DFT results

Cs3Li2GeAs3 (No. 189) by a fit to the RPA's screening (on r2SCAN's bands) → reciprocal screening length 1.11 Å⁻¹